PBEsol predicts that monoclinic Na5LiCl4Br2 (C2) has a conduction-band effective mass of 0.37 m₀.
PBEsol predicts that monoclinic SiGeCO6 (P2) has a conduction-band effective mass of 0.67 m₀.
PBE+D3 predicts that Li4SnGe3N4O4 (P1) has a conduction-band effective mass of 0.38 m₀.
rSCAN gives cubic Cd4H5F3 (P-43m) a conduction-band effective mass of 0.34 m₀.